DFT results

Calculations on C$_{9}$H$_{16}$N$_{3}$O$_{2}$P in P2$_{1}$, No. 4 with r2SCAN+rVV10 yield a phosphorus electric field gradient (V$_{zz}$) of -12.0 ×10²¹ V/m² and an electric field gradient asymmetry η at the phosphorus nucleus of 0.23.

Calculations on La$_{2}$Rh$_{2}$Sn intermetallic in C2/c, No. 15 with r²SCAN yield a lanthanum electric field gradient (V$_{zz}$) of 9.16 ×10²¹ V/m², an electric field gradient asymmetry η at the lanthanum nucleus of 0.94, a magnitude of the La quadrupole coupling constant of 45.6 MHz, a highest-frequency La NQR line of 8.85 MHz, a rhodium electric field gradient (V$_{zz}$) of 13.0 ×10²¹ V/m² and an electric field gradient asymmetry η at the rhodium nucleus of 0.35.

Calculations on LaPd3Ga2 in P6/mmm with r²SCAN yield a lanthanum electric field gradient (V$_{zz}$) of 5.26 ×10²¹ V/m², an electric field gradient asymmetry η at the lanthanum nucleus of 0.00, a magnitude of the La quadrupole coupling constant of 26.2 MHz, a highest-frequency La NQR line of 5.61 MHz, a palladium electric field gradient (V$_{zz}$) of -3.88 ×10²¹ V/m² and an electric field gradient asymmetry η at the palladium nucleus of 0.68.

With r²SCAN, we obtain for KTiTaO$_{5}$ (potassium titanium tantalum oxide) in Pnma, No. 62 a potassium electric field gradient (V$_{zz}$) of -1.35 ×10²¹ V/m², an electric field gradient asymmetry η at the potassium nucleus of 0.69, a magnitude of the K quadrupole coupling constant of 1.97 MHz, a highest-frequency K NQR line of 1.06 MHz, a titanium electric field gradient (V$_{zz}$) of 0.94 ×10²¹ V/m² and an electric field gradient asymmetry η at the titanium nucleus of 0.98.

With r²SCAN, we obtain for Y$_{2}$NbRh$_{3}$ intermetallic in R$\bar{3}$m, No. 166 a rhodium electric field gradient (V$_{zz}$) of 10.4 ×10²¹ V/m² and an electric field gradient asymmetry η at the rhodium nucleus of 0.12.

Calculations on Tl$_{2}$AgYBr$_{6}$ (thallium silver yttrium bromide) in P2$_{1}$/c, No. 14 with r2SCAN+rVV10 yield a thallium electric field gradient (V$_{zz}$) of -3.80 ×10²¹ V/m², an electric field gradient asymmetry η at the thallium nucleus of 0.16, a silver electric field gradient (V$_{zz}$) of 1.37 ×10²¹ V/m², an electric field gradient asymmetry η at the silver nucleus of 0.72, an yttrium electric field gradient (V$_{zz}$) of -0.82 ×10²¹ V/m² and an electric field gradient asymmetry η at the yttrium nucleus of 0.92.

Calculations on SrAgSbS$_{3}$ in P2$_{1}$/m, No. 11 with r²SCAN yield an antimony electric field gradient (V$_{zz}$) of -12.1 ×10²¹ V/m², an electric field gradient asymmetry η at the antimony nucleus of 0.03, a magnitude of the Sb quadrupole coupling constant of 158 MHz and a highest-frequency Sb NQR line of 47.5 MHz.

Calculations on CaAgSF in P4/nmm, No. 129 with r²SCAN yield a silver electric field gradient (V$_{zz}$) of -1.86 ×10²¹ V/m², an electric field gradient asymmetry η at the silver nucleus of 0.00, a calcium electric field gradient (V$_{zz}$) of 1.46 ×10²¹ V/m², an electric field gradient asymmetry η at the calcium nucleus of 0.00, a magnitude of the Ca quadrupole coupling constant of 1.44 MHz and a highest-frequency Ca NQR line of 0.308 MHz.